DFT results

N3RhSr3 (P63/m, #176), Ga_Rh, sublattice concentration 1/4 by DFT-LDA (remark: doubtful: it includes the strain energy of another functional's geometry) → substitutional energy -0.97 eV
(11-20) AgCu3Ni2Sn2 surface (R-3m, #166), d_slab = 4.3 Å by PBEsol+DMFT → max. long-lived d moment (PM state) 0.141 Bohr magnetons, max. d-shell μ_inst 0.971 Bohr magnetons, quasiparticle mass enhancement 1.349